Calculated properties

rev-vdW-DF2 predicts that KRhAs in P4/nmm has an E_f of -0.5 eV atom⁻¹. r2SCAN+rVV10 gives Ga2S in P-3m1, no. 164 a bulk elastic modulus of 53 GPa. Meep, on r2SCAN+U with the gap of HSE06 gives Ni3Se4O10Cl2 in C2/m, no. 12 a wire-grid ER (193 nm) of 29.1 dB and a TM transmittance of the wire grid at 193 nm of 28 %. G0W0 from r2SCAN gives SrZr3N4 in R-3m, no. 166 an excited-electron lifetime at 2 eV from one-shot GW of 5.3 fs, a mean free path for inelastic scattering of 2 eV electrons at the G0W0 level of 3.4 nm, a mean free path for inelastic scattering of 5 eV electrons at the G0W0 level of 0.8 nm, an inelastic lifetime τ of 2 eV holes in the G0W0 approximation of 9.8 fs and an inelastic mean free path (IMFP) of 2 eV holes from G₀W₀ of 3.7 nm. r2SCAN+rVV10 gives Ta2NbTe6 in C2/m (no spin) a ρ of 8.38 g/cc, a cohesive energy of 4.75 eV atom⁻¹ and a D(E_F) of 0.274 per eV per atom. TASK gives AgIn3P2Se2 in P-4m2, no. 115 a calculated TASK band gap indirectness (E_dir − E_g) of 0.00 eV. r²SCAN gives Sr2Pb3O8 in C2/m an aa component of the lattice thermal conductivity tensor at room temperature (BTE with r2SCAN force constants) of 5.08 W m⁻¹ K⁻¹, a b-axis κ_l at room temperature obtained by solving the BTE with the r²SCAN functional of 5.79 W m⁻¹ K⁻¹, a r2SCAN BTE lattice thermal conductivity along c at room temperature of 6.71 W m⁻¹ K⁻¹, a phonon mean free path at which the normalized cumulative κ_L reaches 0.5 (BTE with r2SCAN, T = 300 K) of 73.5 nm, a lattice contribution to the thermal conductivity at room temperature (directional average, single isotope per element, r2SCAN + BTE) of 5.80 W m⁻¹ K⁻¹ and a r2SCAN BTE 4ph share of heat-carrying phonon scattering at room temperature of 4.3 %. rev-vdW-DF2 gives La(CN2)F in Cmcm a net magnetic moment μ of 0.0 μB/atom. HSE predicts that Mg2SeS in P-4m2, no. 115 has a calculated smallest direct band-gap energy E_g,dir of 3.81 eV, a calculated E_g (with SOC) of 3.70 eV, a ρ of 2.71 g/cc and a signed distance to the hull of all other phases (positive above) of 22 meV atom⁻¹. r2SCAN+rVV10, with independent particles predicts that Hf2ZnN in Cmcm, no. 63 has a thin-film extinction coefficient (k) at λ = 193 nm of 1.79, a 193 nm refractive index (RI) of the film of 1.94 and a thickness for OD 3 at 193 nm of 59 nm. r²SCAN predicts that Sc2(CN2)3 in R-3c, no. 167 has a phonon thermal conductivity κ_ph in the direction where it is highest, from the Boltzmann equation with r2SCAN at room temperature of 5.76 W m⁻¹ K⁻¹. Boltzmann equation in PET-MAD, on a structure that the potential relaxed and DFT didn't predicts that AgZnGaS3 in Cm (temperature: 300) has a mean lattice thermal conductivity κ_L at room temperature (BTE, machine learning potential) of 2.37 W m⁻¹ K⁻¹, a maximum directional lattice thermal conductivity κ_lat at room temperature (BTE with MLIP force constants) of 2.63 W m⁻¹ K⁻¹, a phonon thermal conductivity κ_ph in the direction where it is lowest, from the Boltzmann equation with an ML potential at room temperature of 2.16 W m⁻¹ K⁻¹, a lattice thermal conductivity anisotropy ratio κ_max/κ_min at room temperature (BTE, machine-learned potential) of 1.22, a MLIP-BTE average κ_lat at room temperature with no isotope scattering of 2.39 W m⁻¹ K⁻¹ and a MLIP-BTE average phonon linewidth normalized by frequency at room temperature of 3.20 %. r2SCAN, Reuss's bound at 300 K gives Mg4ZnSe5 in Cmc21 a Reuss bulk modulus K_R at room temperature (r2SCAN) of 50.9 GPa. r²SCAN gives a (011)-oriented surface of Pd2Te in Pnma, no. 62 a surface formation energy of 0.5 J m-2. linear response in r2SCAN predicts that La2Y2Rh3 in I2_13, no. 199 has an EPC constant λ calculated with r2SCAN of 0.63. r2SCAN+U gives MgNiMn3O8 in R-3m, no. 166 a maximum magnetic moment on an individual atom of 2.69 μ_B, a net magnetization of 0.58 T and a FM stabilisation energy against the most favourable competing order of -16 meV per magnetic atom. G0W0 from r2SCAN predicts that La2TeBr2 in R-3m, no. 166 has an excited-electron lifetime at 2 eV from one-shot GW of 1.7 fs, a mean free path for inelastic scattering of 2 eV electrons at the G0W0 level of 0.3 nm and a mean free path for inelastic scattering of 5 eV electrons at the G0W0 level of 0.4 nm. r2SCAN+U predicts that Sc2TiO5 in Cmc2_1, no. 36 has a bulk elastic modulus of 173 GPa. r2SCAN+U predicts that LiVOF3 in P2_1, no. 4 has a rigidity modulus of 31 GPa and a Young's modulus of 75 GPa. r2SCAN+rVV10 predicts that Cu2ZnSiSe2S2 in C2, no. 5 has a bulk elastic modulus of 83 GPa. HSE gives Mg2Sn2SbP3 in C2, no. 5 a calculated band gap E_g of 1.5 eV. r²SCAN predicts that Li7Nb8O24 in P1, no. 1 has an atomic volume of 11 Å³ per atom. r²SCAN gives hexagonal Fe3Ge an ω_p,mid/ω_p,max (principal values) of 0.82, a flat-surface solar absorptance of 40 %, a visible light transmittance of a film 10 nm thick of 21.3 %, a −ε′/ε″ (555 nm) of 0.00, a reflectivity at 555 nm of 54 % and a variation of reflectance R with polarisation at 555 nm of 1 points. In the lab, Cu2ZnSiS4 (orthorhombic, wurtzite-derived, Pmn21) shows a band gap of 3.04 eV. HSE gives Cu2ZnSiS4 in Pc, no. 7 a calculated band gap E_g of 3.1 eV.